First-principles data

r2SCAN on HSE06 geometries gives a Ru interstitial in corundum (Al2O3) (charge +3, spin 1/2, about C1 symmetry, nucleus: Al with 6 O at 1.85 to 1.99 Å, 3.37 Å from the atom with the most spin, the higher in isotropic coupling's size of 2 such) (remark: the isotropic part lacks core polarization) a ²⁷Al isotropic hyperfine coupling constant of 9.85 MHz and a b(²⁷Al) = (A_∥ − A_iso)/2 of 1.41 MHz.